Calculated properties

We ran DFT (PBEsol) on KAgF2 [P63/mmc, No. 194] (+3% biaxial strain in the (11-20) plane, other dimensions held) and found that its calculated direct gap E_g,dir is 1.921 eV.
When Sc3BiSe4Te2 [Cm, No. 8] is calculated with rVV10 (remark: without LO-TO splitting), the highest optical phonon frequency at Γ is 256 1/cm.
When Rb2AuF [R-3m, No. 166] is calculated with DD-RSH-CAM, the calculated electronic band gap is 3.28 eV.
When TiNbMn4 [F-43m, No. 216] is calculated with PBEsol+SOC, the electronic density of states near the Fermi level (within about 0.2 eV) is 1.343 states/eV per atom, the largest local magnetic moment (spin contribution) is 0.820 μ_B and the maximum absolute site-resolved orbital moment m_orb is 0.003 μ_B.
We ran r2SCAN+rVV10 on ScCoC2 [P4/nmm, No. 129] and found that its electronic density of states near the Fermi level (within about 0.2 eV) is 0.137 states/eV per atom.
We ran EV93 on ordered In0.4Al0.6As0.6P0.4 [Imm2, No. 44] and found that its harmonic mean of the directional hole effective masses is 0.279 m_e.
When HfMnAu4 [C2/m, No. 12] is calculated with DFT-LDA, the electronic density of states near the Fermi level (within about 0.2 eV) is 0.407 states/eV per atom, the degree of spin polarisation around E_F is 26.24 % and the largest local magnetic moment (spin contribution) is 3.863 μ_B.
When magnesium germanium nitride [R3m, No. 160] is calculated with DFT (r2SCAN), the a-axis lattice constant is 3.197 angstrom, the cell parameter along the c axis is 16.17 angstrom, the mass density is 4.350 g/cc and the avg. NN distance r_NN is 1.872 angstrom. Experimentally, MgGeN2 (Pna21) has a density of 4.41 g/cm³ (X-ray density, X-ray powder diffraction).
We ran hybrid DFT (HSE06) on SrAlF6 [Fm-3m, No. 225] (+1.2% biaxial strain in the (001) plane) and found that its wavenumber of the lowest-lying optical phonon at the Brillouin zone centre (negative if imaginary) is 47.88 1/cm.
We ran SOGGA on platinum [R-3m, No. 166] (remark: without LO-TO splitting) and found that its highest optical phonon frequency at Γ is 172 1/cm.
When W2V3 [Fmmm, No. 69] (on the lattice of Ta2V3) is calculated with DFT-LDA, the calculated electronic band gap is 0.00 eV.
When LiSnGaF6 [P312, No. 149] is calculated with optB88-vdW (remark: doubtful: it includes the strain energy of another functional's geometry), the ΔE_f is -2.77 eV atom⁻¹.
We ran PET-OMAD-S+D3(BJ) (machine-learned potential) on ordered CdSe0.6Te0.4 [Imm2, No. 44] (-0.8% biaxial strain in the (010) plane) and found that its cell volume per atom is 29.2 Å^3/atom.
We ran hybrid DFT (HSE06) on lithium hexafluorotantalate [Fm-3m, No. 225] and found that its ΔE_f is -3.38 eV atom⁻¹.
When Y3Au2Zn [P4/mmm, No. 123] is calculated with DFT (PBEsol), the electronic density of states near the Fermi level (within about 0.4 eV) is 0.731 states/eV per atom.
We ran rVV10 on Hf2PtSe3Te3 [Cm, No. 8] and found that its cell volume per atom is 27.5 Å^3/atom.